According to DFT (r2SCAN), an O vacancy with added N near the interface of amorphous Al2O3 on amorphous InGaZnO4 (5.1 Å into the amorphous Al2O3 from interface 2) (remark: one site in one model; includes a wider rearrangement of the stack; a lower structure may be missing; the defect moves or rebonds away from this site; a nearby site is lower; a lower state of another sort isn't counted; an unsure charge correction; not checked against measurements) has a passivation reaction energy referenced to N2 molecules, with the Fermi level at mid-gap of amorphous InGaZnO4 (negative = exothermic) of 1.82 eV and a ΔE of the reaction defect + NH3 → passivated defect + 3/2 H2 at EF = midgap of amorphous InGaZnO4 (ΔE < 0 exothermic) of 2.81 eV.
According to DFT (r2SCAN), an O vacancy with added N near the interface of nitrided SiO2 on the polar faces of 4H-SiC (0.9 Å from interface 1 on the nitrided amorphous SiO2 side, Si face (0001) of 4H-SiC) (remark: one site in one model; not checked against measurements) has an energy change on passivation with the atomic chemical potential set by N2 molecules and the Fermi level at the center of the 4H-SiC bandgap (negative if energy is released) of -0.77 eV and a passivation reaction energy (negative if exothermic) from NH3, releasing 3/2 H2, Fermi level at mid-gap of 4H-SiC of 0.22 eV.
According to DFT (r2SCAN), a near-interface V_O–N defect in the Al2O3/GaN(0001) stack (0.8 Å from the Ga-face GaN (0001) interface (interface 1) into the amorphous Al2O3) (remark: one site in one model; a lower structure may be missing; not checked against measurements) has a ΔE(passivation) with N2 molecules as the source or sink of atoms, for εF at midgap in GaN (negative values exothermic) of -0.28 eV and a passivation ΔE (exothermic negative) for reaction with NH3 giving off 3/2 H2, Fermi level at gap center of GaN of 0.71 eV.